Computed values

Task: estimate the r2SCAN+rVV10 result for TiTeSe4 (C2/m).
Answer: Ti 3d orbital occupancy per atom 2.6, occupied Ti 3d band centre relative to the VBM -2.91 eV, Te 5s orbital occupancy per atom 1.9, occupied Te 5s band centre relative to the VBM -12.12 eV, Te 5p orbital occupancy per atom 3.2 and Se 4p orbital occupancy per atom 4.5

Q: What does DFT-r2SCAN give for half-Heusler HfRhSb (F-43m)?
A: The Hf 5d orbital occupancy per atom is 2.9, the occupied Hf 5d band centre relative to the VBM is -2.46 eV, the Rh 4d orbital occupancy per atom is 8.4, the occupied Rh 4d band centre relative to the VBM is -2.97 eV, the Sb 5s orbital occupancy per atom is 1.5 and the occupied Sb 5s band centre relative to the VBM is -10.20 eV.

Q: What does r2SCAN+U give for NaTlPuCl6 (P-31c)?
A: The Tl 6s orbital occupancy per atom is 2.0, the occupied Tl 6s band centre relative to the VBM is -2.69 eV, the Tl 6p orbital occupancy per atom is 0.6, the Pu 6d orbital occupancy per atom is 2.2, the Pu 5f orbital occupancy per atom is 4.8 and the occupied Pu 5f band centre relative to the VBM is -1.82 eV.

Q: What does DFT-r2SCAN give for AgPd2(PO4)2 (Fddd)?
A: The O 2p orbital occupancy per atom is 5.0 and the band center ε_2p − EF of occupied O states is -4.29 eV.

Q: What does DFT-r2SCAN give for Mn16GeC4 (C2/m)?
A: The C 2p orbital occupancy per atom is 3.6 and the band center ε_2p − EF of occupied C states is -4.89 eV.

Task: estimate the DFT-r2SCAN result for Ni2Pt9In (P4/mmm).
Answer: In 5p orbital occupancy per atom 2.1 and band center ε_5p − EF of occupied In states -4.88 eV

Q: What does r2SCAN+rVV10 give for C2H8Co3O10S2 (P21/c)?
A: The O 2p orbital occupancy per atom is 5.0, the occupied O 2p band centre relative to the VBM is -5.39 eV, the S 3p orbital occupancy per atom is 1.3 and the occupied S 3p band centre relative to the VBM is -8.61 eV.

Q: What does DFT-r2SCAN give for La2CoRh (Amm2)?
A: The La 5d orbital occupancy per atom is 2.2, the band center ε_5d − EF of occupied La states is -1.90 eV, the La 4f orbital occupancy per atom is 0.2, the band center ε_4f − EF of occupied La states is -1.58 eV, the Co 3d orbital occupancy per atom is 7.7 and the band center ε_3d − EF of occupied Co states is -2.01 eV.